DFT results

| crystal | space group | case | theory | remark | result |
|---|---|---|---|---|---|
| hexagonal Au2Li | P6/mmm, hexagonal | - | PBE | - | density of states within about 0.2 eV of the Fermi level 0.267 states/eV per atom; mean Fermi velocity 11.62 10⁵ m/s |
| TiSSe | P-3m1 | on the lattice of ZrSSe | PBE | doubtful | density of states within about 0.2 eV of the Fermi level 0.207 states/eV per atom |